First-principles data

Within r²SCAN, Nb<sub>2</sub>Fe<sub>3</sub>Cu (space group #194) is found to have an ε″ (interband, 3 eV) of 17 and an ε″ (interband, 5 eV) of 9.6.